1. Br-substituted 2H-MoS2 (P63/mmc, 1% of S replaced, N_Br = 3.7×10²⁰ cm⁻³), bulk, supercell with neutral dopants, fixed undoped r2SCAN+rVV10 lattice, Wyckoff site symmetry m, spin-orbit coupling omitted: TASK on r2SCAN+rVV10 geometries (remark: not checked against measurements; another form is close in energy, and other methods may prefer it) energy of the conduction valley at K relative to the valley between Γ and K (undoped host) -0.072 eV, change on doping in the energy of the conduction valley at K relative to the valley between Γ and K 0.007 eV